Calculated properties

At the PBE level, Sc4InB2N7 (space group Cm) (+1% biaxial strain in the (001) plane) shows a maximum first-shell bond length around boron of 1.421 Å and a strain perpendicular to the (001) plane of -0.894 %.
According to PBEsol, CoFe₃B₄ (space group No. 6) (-3.6% uniaxial strain along [010]) has a maximum first-shell bond length around boron of 1.773 Å and an average strain perpendicular to the loading direction of 1.387 %.
According to r2SCAN, orthorhombic OsB2 (space group Pmmn) has a maximum first-shell bond length around boron of 1.906 Å.
At the PBEsol level, BAl₃As₄ (space group No. 38) (+3% biaxial strain in the (100) plane) shows a maximum first-shell bond length around boron of 2.265 Å and a strain perpendicular to the (100) plane of -1.540 %.
At the PBEsol level, B₃Sb₂As (space group No. 44) (-0.75% biaxial strain in the (001) plane) shows a maximum first-shell bond length around boron of 2.265 Å and a strain perpendicular to the (001) plane of 0.457 %.
According to r2SCAN, orthorhombic CrB has a maximum first-shell bond length around boron of 1.770 Å.
At the r2SCAN level, CoB (space group No. 62) (at 5 GPa) shows a maximum first-shell bond length around boron of 2.117 Å and a relative volume change of -1.465 %.
At the PBEsol level, B₄N₃As (space group No. 25) (+0.5% biaxial strain in the (100) plane) shows a maximum first-shell bond length around boron of 1.687 Å and a strain perpendicular to the (100) plane of -0.283 %.
According to PBEsol, ZnB₂CSi (space group No. 31) (at 3 GPa) has a maximum first-shell bond length around boron of 2.079 Å and a relative volume change of -5.602 %.
At the r2SCAN level, Os₂ThB₂ (space group No. 70) shows a maximum first-shell bond length around boron of 2.168 Å.
At the PBEsol level, B₃N₂P (space group No. 8) (+2.4% uniaxial strain along [010]) shows a maximum first-shell bond length around boron of 1.694 Å and an average strain perpendicular to the loading direction of -0.272 %.
According to PBE, Co4B3 (space group C2/c) (+1.5% biaxial strain in the (100) plane) has a maximum first-shell bond length around boron of 2.483 Å and a strain perpendicular to the (100) plane of -1.064 %.
According to PBE+D3(BJ), AlB3N4 (space group Pmm2) (at 4.5 GPa) has a maximum first-shell bond length around boron of 1.582 Å and a relative volume change of -9.025 %.
According to r2SCAN, Ga₂BP₃ (space group No. 44) has a maximum first-shell bond length around boron of 2.107 Å.
According to PBE, AlMn₂B₂ MAB phase has a maximum first-shell bond length around boron of 1.744 Å.
At the PBEsol level, NiPd₂B₃ (space group No. 63) shows a maximum first-shell bond length around boron of 1.819 Å.
At the PBEsol level, NaLiB2F8 (space group Amm2) (+0.5% biaxial strain in the (010) plane) shows a maximum first-shell bond length around boron of 1.417 Å.
At the PBEsol level, Al₃MgB₈ (space group No. 47) shows a maximum first-shell bond length around boron of 1.759 Å.
At the PBE level, Co₃FeB₄ (space group No. 6) (+1% uniaxial strain along [001]) shows a maximum first-shell bond length around boron of 1.828 Å and an average strain perpendicular to the loading direction of -0.306 %.
At the PBEsol level, Re3B (space group Cmcm) shows a maximum first-shell bond length around boron of 2.236 Å.
According to rev-vdW-DF2, AlBN2 (space group Cm) (at 8 GPa) has a maximum first-shell bond length around boron of 1.524 Å and a relative volume change of -8.673 %.
At the PBEsol level, Ni₃FeB₂ (space group No. 42) (+3% uniaxial strain along [010]) (remark: not the ground state) shows a maximum first-shell bond length around boron of 2.166 Å and an average strain perpendicular to the loading direction of -0.811 %.
At the rev-vdW-DF2 level, SbBN₂ (space group No. 59) (at 4.5 GPa) shows a maximum first-shell bond length around boron of 1.517 Å and a relative volume change of -5.008 %.
At the PBEsol level, NiTi₅BSi₂ (space group No. 38) (-1% biaxial strain in the (001) plane) shows a maximum first-shell bond length around boron of 2.445 Å and a strain perpendicular to the (001) plane of 0.844 %.